With MACE-MPA-0 (machine-learned potential), we obtain for TaMoCo4 in P-6m2 (remark: without LO-TO splitting) a highest zone-center phonon frequency of 317 cm⁻¹.
Calculations on FeSi-type ruthenium monosilicide in P213 (ε_biax = -0.75% in the (001) plane) with GGA-PBEsol yield an energy relative to the unstrained cell of 1.524 meV/atom and a mean in-plane stress, positive in tension of -2.386 GPa.